Calculations on interstitial F diffusion in tantalum hemicarbide (P-3m1, No. 164) with r2SCAN+rVV10 on rescaled r2SCAN geometries (remark: not checked against measurements) yield an Em (3D diffusion, without ZPE) of 5.32 eV and a 3D diffusion barrier with r2SCAN zero-point correction of 5.31 eV. Calculations on interstitial Ar diffusion in platinum dialuminide (Fm-3m, No. 225) (in its equilibrium configuration Ar kicks out a host Pt atom and occupies its site) with DFT-r2SCAN (remark: not checked against measurements; the lowest interstitial has a host atom off its site, which may take a high barrier to reach; in the undisturbed crystal it would dissolve less, bind to vacancies much more strongly and perhaps move faster; the saddle has a very soft mode, so its vibrations are rough; reaching this path from the most stable site may cost more) yield a migration energy for three-dimensional diffusion including zero-point energy of 1.77 eV. With r2SCAN+rVV10 on rescaled r2SCAN geometries, we obtain for interstitial Cl diffusion in titanium aluminide (P4/mmm, No. 123) (remark: not checked against measurements; run without spin, though r2SCAN would give the crystal moments) an Em (3D diffusion, without ZPE) of 1.72 eV and a 3D diffusion barrier with r2SCAN zero-point correction of 1.69 eV.